Calculated properties

[revPBE] L12 Fe3Pt: formation energy = -0.09 eV atom⁻¹
[HSE06 hybrid DFT] Mg3P2 (space group Pn-3m, cubic): calculated minimum direct band gap = 1.862 eV; vs expt.: Mg3P2 (Ia-3): band gap = 1.6 eV (approximate value)
[EAM (force field)] Cu4Co3Ni (space group P4/mmm, tetragonal): bulk modulus B = 147 GPa
[MACE-MPA-0 (machine-learned potential)] MgZnGe2O6 (space group R3): average volume per atom = 10.2 Å³/atom
[DFT-LDA] SnGe3C4 (space group R-3m, rhombohedral) (remark: doubtful: it includes the strain energy of another functional's geometry): formation energy = 0.65 eV atom⁻¹
[DFT (PBE)] Sn3Ge4Si5 (space group P3m1, trigonal), -0.5% biaxial strain in the (0001) plane: average volume per atom = 25.1 Å³/atom
[HSE06 hybrid DFT] BiFeO3 (space group R3c), no spin: calculated band-gap energy = 0.00 eV
[DFT (PBE)] PdNi3Ge4 (space group Pm): calculated band-gap energy = 0.00 eV